At the r2SCAN+U level, Pu2BrF4 [R-3m] shows a distance between the nearest plutonium and fluorine atoms of 2.41 angstrom and a distance between the nearest bromine and fluorine atoms of 3.28 angstrom. At the r²SCAN level, Ta2Ga3Al intermetallic [C2/m] shows a density of states at the Fermi level with spin-orbit coupling of 0.29 per eV per atom. According to r2SCAN+rVV10, the indium bismuth telluride In2BiTe [Cmcm] has a wavelength at the reflectance minimum of 390 nm and a R at the reflectance dip of 53 %. According to r²SCAN, LaYCuZn intermetallic [F-43m] has an unscreened plasma energy of the conduction electrons of 4.08 eV, a ħω of the lowest plasmon of 11.92 eV, a plasmonic figure of merit −ε′/ε″ at 633 nm of 0.26, a solar-weighted absorptance of an optically thick sample of 42 %, a daylight transmittance of a 10 nm film of 36 % and a mean imaginary part of the interband dielectric function from 800 to 2500 nm of 34. At the HSE level, the copper magnesium palladium fluoride CuMgPdF6 [P42nm] shows a computed bandgap energy of 3.42 eV. According to r²SCAN, MgIn2S4 [Fd-3m] has a VB1–VB2 splitting of 0.00 eV. According to r²SCAN, Pd5PtAl6 [Immm] has a distance between the nearest palladium and aluminum atoms of 2.63 angstrom and a distance between the nearest platinum and aluminum atoms of 2.64 angstrom. At the r²SCAN level, the zirconium copper germanide Zr3Cu4Ge6 [I4/mmm] shows a lightness in the CIE L*a*b* color space of 79, an a* of 0.00, a color parameter b* of 6 and a C* of 6. At the r2SCAN+U level, the nickel rhodium oxide Ni2Rh3O8 [C2/m] shows a distance between the nearest rhodium and oxygen atoms of 1.94 angstrom and a distance between the nearest nickel and oxygen atoms of 1.96 angstrom. According to r2SCAN+U, the strontium nickel ruthenium oxide SrNiRu2O8 [C2/m] has a first-order pressure coefficient of the electronic gap of -63.4 meV/GPa, a computed hydrostatic deformation potential of the gap (dE_g/dlnV) of 2.16 eV, a computed direct band gap deformation potential ∂Eg,dir/∂ln V of 2.17 eV, a log-log slope of magnetic moment versus volume of 0.17 and a B of 34.0 GPa. At the r²SCAN level, Li2AgPaSe4 [P2/m] shows a formation enthalpy of -1.23 eV atom⁻¹. At the r²SCAN level, Sr2Cu2Al3 intermetallic [C2/m] shows an imaginary part of the dielectric constant due to interband transitions at 3 eV of 9.9 and an imaginary part of the dielectric constant due to interband transitions at 5 eV of 5.0. At the r²SCAN level, Hg2Zn2O2(SO4)2·H2O [Pbcm] shows a formation enthalpy of -1.28 eV atom⁻¹. At the r2SCAN shifted to the HSE06 gap level, the strontium copper tantalum oxide Sr3CuTa2O9 [C2/m] shows a zero-frequency electronic refractive index of 1.94, an ε∞ of 3.76, a real part of the complex refractive index at 589 nm of 1.97, a double refraction at long wavelengths of 0.018, a Δn at 589 nm of 0.019 and a Vd of 44. At the r2SCAN shifted to the HSE06 gap level, Li3SbO3 [I-43m] shows a zero-frequency electronic refractive index of 2.02, an ε∞ of 4.09, a real part of the complex refractive index at 589 nm of 2.11, a Vd of 15, a direct absorption edge (α = 1 μm⁻¹) of 4.09 eV and a computed excess of the optical onset over the energy gap of 0.14 eV. At the r²SCAN level, MnCo2As [Fm-3m] shows a Mn 3d PDOS at EF (states/eV/Mn atom) of 0.22, a Co 3d PDOS at EF (states/eV/Co atom) of 0.25, an As 4s PDOS at EF (states/eV/As atom) of 0.10 and an As 4p PDOS at EF (states/eV/As atom) of 0.18. According to r²SCAN, TiRhPtCu intermetallic [Pmmm] has an unscreened plasma energy of the conduction electrons of 2.99 eV, a lowest unscreened intraband plasma energy over electric-field directions of 2.64 eV, a ħω of the lowest plasmon of 22.54 eV, a solar-weighted absorptance of an optically thick sample of 38 %, a daylight transmittance of a 10 nm film of 7 % and a spectral width of the hyperbolic regime of 0.00 eV. At the r²SCAN level, MgIr intermetallic [Pm-3m] shows a density of states at the Fermi level with spin-orbit coupling of 0.80 per eV per atom and an atomization energy per atom with SOC of 4.32 eV atom⁻¹. According to r²SCAN, Sc2AuGa intermetallic [Fm-3m] has an imaginary part of the dielectric constant due to interband transitions at 0.5 eV of 38, an imaginary part of the dielectric constant due to interband transitions at 0.75 eV of 14, an imaginary part of the dielectric constant due to interband transitions at 1 eV of 18, an imaginary part of the dielectric constant due to interband transitions at 1.25 eV of 14, an imaginary part of the dielectric constant due to interband transitions at 1.5 eV of 12 and an imaginary part of the dielectric constant due to interband transitions at 2 eV of 12. According to r2SCAN + spin-orbit coupling, the lead gadolinium aluminum oxide Pb2GdAl3O8 [Pn-3m] has a spin magnetisation of 0.38 T. At the r2SCAN shifted to the HSE06 gap level, parakeldyshite (ZrNa2Si2O7) shows a direct absorption edge (α = 1 μm⁻¹) of 6.83 eV, a computed excess of the optical onset over the energy gap of 0.32 eV, a direct absorption edge (α = 10 μm⁻¹) of 7.01 eV, a direct optical absorption coefficient α at λ = 589 nm of 0.00 per μm and a photovoltaic efficiency limit of a 0.5 μm film from direct optical transitions of 0.0 %. At the r2SCAN+U level, the potassium lithium plutonium chloride K2LiPuCl6 [P21/c] shows a Js of 0.21 T. At the r2SCAN+rVV10 level, Nb2NiSe4S2 [C2/m] shows an average Ni Bader charge of 0.34 e, an average Nb Bader charge of 1.79 e, an average Se Bader charge of -0.57 e and an average S Bader charge of -0.83 e. At the r2SCAN+rVV10 level, H3O9NdS2 [P21/c] shows a conduction-band effective mass of 5.00 m_e.